DFT results

Compound & Symmetry & System & Functional & Remark & Result \\
\hline
MgAg2SnSe4 & P-42m & -3% uniaxial strain along [001] & HSE06 & - & mean atomic volume 27.4 Å^3/atom \\
GaAlN$_{2}$ & R-3m & at 4.5 GPa & PET-OMAD-S (machine-learned potential) & - & mean atomic volume 8.7 Å^3/atom \\
BaZnSbH & P3m1 & - & AM05 & - & mean atomic volume 22.8 Å^3/atom \\
Ru$_{2}$PtCuAl$_{2}$ & C2 & - & AM05 & - & mean atomic volume 13.5 Å^3/atom \\
CdSn$_{2}$Se$_{2}$Te & P3m1 & -1.5% biaxial strain in the (0001) plane & r2SCAN & - & unit-cell edge length a 4.223 Å; length of lattice vector c 10.60 Å; ρ 6.444 g/cm³; mean nearest-neighbor separation 2.940 Å; minimum distance from Sn to its nearest neighbors 2.938 Å; maximum distance from Sn to its first-shell neighbors 3.091 Å \\
TiTaGaC & P-3m1 & -1.5% biaxial strain in the (0001) plane & MACE-MPA-0 (machine-learned potential) & without LO-TO splitting & highest Γ-point phonon frequency 597 cm^-1 \\
LaCo2GeP & I4mm & - & PBEsol & - & mean density of states in a window of roughly ±0.2 eV centred on E$_{F}$ 0.683 states/eV per atom; near-E$_{F}$ spin polarization 24.28 %; VRH shear modulus G 70.67 GPa; E$_{Hill}$ 178.3 GPa; elastic modulus C$_{11}$ 238.7 GPa; elastic modulus C$_{12}$ 66.91 GPa \\
AsFCl2 & Cm, monoclinic & - & r²SCAN+D3(BJ) & doubtful: it relaxed to a cell whose proportions differ from the given one's by over 8% & electron band mass 1.11 mₑ \\